Simulation summary

RhCrAs (P-62m, no. 189), (10-10) face, 22.1 Å thick film by DFT (PBEsol) (remark: not the ground state) => work function 4.4 eV
PdPtZr6 (I4/mmm, no. 139) by r2SCAN+D3(BJ)-ATM (remark: doubtful: it includes the strain energy of another functional's geometry) => energy of formation -0.5 eV per atom
PdGeBi (C2/m, no. 12), (100) face, 17.5 Å thick film by DFT (LDA) => work function 4.3 eV
SnCd4S3Te2 (Cm, no. 8), neutral Te-site vacancy (V_Te) (next to 3 Cd and 3 Sn), 30-atom host supercell, chemical potentials taken from the elemental phases by OFR2 (remark: doubtful: it includes the strain energy of another functional's geometry) => defect formation energy 1.5 eV